Simulation summary

interstitial H in amorphous In-Ga-Zn oxide (In:Ga:Zn = 2:1:3), 162-atom sample no. 6, Fermi level at the conduction band minimum, against ½H2 / r²SCAN (remark: a learned potential made the glass; not checked against measurements) / lowest defect formation energy over all sites, charge state +1: -1.51 eV / formation energy at the most stable site in charge state -1 (hydride only at charge -1): 1.01 eV
β-Si3N4(0001) with 6.0 NH2 and 6.0 NH per nm², surface N atom (bonded to 2 H and Si, and to Al of the adsorbate; donating an H bond to N; level with the adsorbate-free surface's top heavy atom) beside intact adsorbed AlEt3, coverage 0.67 per nm² / r2SCAN+rVV10 / shortest N-H bond distance: 1.02 Å / largest bond length d(N–H): 1.03 Å / N-Si bond distance: 1.78 Å / interatomic distance of the N-Al bond (substrate to adsorbate): 2.03 Å / H···N distance as donor D in D–H···N: 1.98 Å
two-atom system of uncharged Ni and Kr in free space, lowest electronic state found, classical scattering by the repulsive part of the potential, by centre-of-mass energy / scalar-relativistic PBE0 (remark: not checked against measurements) / σ_m at 100 eV: 3.68 Å² / σ_m at 300 eV: 2.34 Å² / σ_m at 1000 eV: 1.32 Å² / σ_m at 3000 eV: 0.677 Å²
gas-phase reaction Zn(NEt2)2 + NH3 → Zn(NH2)(NEt2) + HNEt2 / transition-state theory on PBE0-D3(BJ) (remark: not checked against measurements; the saddle lies below the separated products; the barrier from the reactants' complex may be much higher) / log10 of the rate per molecule in s⁻¹ at a co-reactant partial pressure of 100 Pa and 200 °C: 1.8 / log10 of the rate per molecule in s⁻¹ at a co-reactant partial pressure of 100 Pa and 300 °C: 1.9 / log10 of the rate per molecule in s⁻¹ at a co-reactant partial pressure of 100 Pa and 400 °C: 2.0
InGaZnO4 with an amorphous structure, In atom (bonded to 5 O; 2.17 Å from the defect) at an O vacancy (charge 0; the missing O was bonded to 3 In and 1 Ga; nearest metals In at 1.7 Å, In at 2.2 Å, Ga at 2.2 Å, In at 2.3 Å and Ga at 3.5 Å) / HSE06 on r2SCAN geometries (remark: such values missed their lab check, which had only other elements; a learned potential made the glass; it may ionize in a larger cell) / ¹¹⁵In quadrupole coupling C_Q (eQV_zz/h): -152 MHz
amorphous InGaZnO_x (In/Ga/Zn molar ratio 3/2/1), O atom (neighbours Ga at 1.86 Å (which has 5 O), Zn at 2.01 Å (5 O), In at 2.13 Å (6 O)), defect-free, quenched sample 2 / r2SCAN ΔSCF (remark: not checked against measurements; a learned potential made the glass) / O 1s core-level binding energy shift relative to the O average in the defect-free film: -0.75 eV
gas-phase ion-pair formation e⁻ + Cu(CNMe) → Cu⁺ + CNMe⁻ (as loosely held pieces) + e⁻, CNMe: methyl isocyanide / ωB97M-V//ωB97X-D3(BJ) (remark: not checked against measurements) / thermochemical threshold at 0 K: 8.59 eV
an O vacancy with added N near the interface of amorphous HfO2 on amorphous InGaZn4O7, 0.2 Å into the amorphous HfO2 from interface 1 / TASK (remark: one site in one model; a metastable level in HSE06; the glass itself may hold the carrier; the same calculation in HSE06 missed its lab check) / thermodynamic transition level ε(0/-1) relative to the valence band maximum of amorphous InGaZn4O7: 0.98 eV